r²SCAN+rVV10 predicts that molybdenum disilicide (110) on top of Si$_{3}$Ge(110) [diamond structure (100)] (remark: this method failed a lab check: work of separation) has an interface separation energy of 2.48 J m-2.
r²SCAN+rVV10 gives YAG(110) on top of ScNiSb(110) an interface separation energy of 1.91 J m-2, a shortest film–substrate distance of 1.96 Å and an interface dipole potential step ΔV of -0.389 eV.
HSE06 hybrid DFT gives ordered In$_{0.5}$Ga$_{0.5}$AlO$_{3}$ in C2/c a calculated band-gap energy of 3.54 eV.
r²SCAN+rVV10 with HSE06 band edges gives the magnesium cyanamide (11-20)/calcium hexafluoroplatinate (10-11) heterojunction a valence band lineup (MgCN$_{2}$ measured from CaPtF$_{6}$) of 2.51 eV and a conduction band lineup (MgCN$_{2}$ measured from CaPtF$_{6}$) of 2.89 eV.
r²SCAN+rVV10 with HSE06 band edges gives Pd(001) on Ca-ended CaTiO3(010) (orthorhombic perovskite structure) an n-type Schottky barrier of 1.67 eV.
r²SCAN+rVV10 with HSE06 band edges gives Pm-3m ScAl3(100) on P4/nmm BaHfN2(001) (remark: this method failed a lab check: a barrier's change between two metals on one substrate) an n-type Schottky barrier of -0.00463 eV and a p-type Schottky barrier of 2.15 eV.
r²SCAN+rVV10 gives Ga$_{2}$AsP(100) [zincblende (110)] on top of strontium indate (001) an interface separation energy of 0.961 J m-2, a shortest film–substrate distance of 1.68 Å and an interface dipole potential step ΔV of 1.65 eV.
HSE06 with spin–orbit coupling predicts that GaAs/Al0.9375Ga0.0625As on GaAs(110) has a conduction band lineup (Al$_{0.9375}$Ga$_{0.0625}$As measured from GaAs) of 0.117 eV, a valence band lineup (GaAs measured from Al$_{0.9375}$Ga$_{0.0625}$As) of 0.543 eV, a calculated band gap of GaAs of 1.30 eV and a calculated band gap of Al$_{0.9375}$Ga$_{0.0625}$As of 1.96 eV.